Calculated properties

PdAu6Sn [I4/mmm, tetragonal] by PET-OMat-S (machine-learned potential) => second-order elastic constant C44 16.65 GPa, polycrystalline Poisson's ratio ν (Hill average) 0.449, aggregate compressional wave velocity V_P 2.971 km s⁻¹, transverse elastic wave velocity in the polycrystal 0.902 km s⁻¹, θ_D from the mean sound velocity 116.4 K